When tetragonal RhVNb2 in P4/mmm is calculated with SG4, the DOS within ~0.2 eV of E_F is 0.891 states/eV per atom and the Fermi velocity averaged over the Fermi surface is 2.976 10⁵ m/s.